a-SiO2 capped with 2.1 trimethylsiloxy and 2.1 OH groups per nm², Hf atom (bonded to 4 I, and to 2 O of the surface) of intact adsorbed HfI4, adsorbed at an areal density of 0.69/nm² | r2SCAN on r2SCAN+rVV10 geometries (remark: one small patch, and a learned potential made the glass; the surface is metastable, as it has a lower form) | Bader charge on Hf in the ground state 2.13 e | Q_Bader of Hf (final state, incl. core-hole charge) 1.92 e | adsorbate's uptake of Bader electrons in response to core ionisation (overstates the charge transfer) 0.17
a-Si2N2O terminated by NH2 (1.7 nm⁻²), OH (3.4 nm⁻²) and NH (3.4 nm⁻²), Hf atom (bonded to 4 F, and to 2 N of the surface) of intact adsorbed HfF4, adsorbed at an areal density of 0.85/nm² | r2SCAN on r2SCAN+rVV10 geometries (remark: one small patch, and a learned potential made the glass; the surface is metastable, as it has a lower form) | Bader charge on Hf in the ground state 2.72 e | Q_Bader of Hf (final state, incl. core-hole charge) 2.95 e | adsorbate's uptake of Bader electrons in response to core ionisation (overstates the charge transfer) 0.24
an extra Hf atom in amorphous HfO2, charge +4, mean over cells' lowest sites | r2SCAN (remark: a learned potential made the glass) | QTAIM charge of Hf 2.70 e | total spin magnetic moment 0.0 Bohr magnetons
fluorinated monoclinic HfO2(001) with 7.6 × 10¹⁴ bridging F atoms/cm², surface Hf atom (bonded to 4 O and 2 F, and to Cl of the adsorbate; 1.1 Å below the adsorbate-free surface's top heavy atom) beside intact adsorbed Cl2, adsorbed at an areal density of 0.95/nm² | r2SCAN on r2SCAN+rVV10 geometries (remark: one of several forms of this termination; the surface is metastable, as it has a lower form) | Bader charge on Hf in the ground state 2.64 e | Q_Bader of Hf (final state, incl. core-hole charge) 2.79 e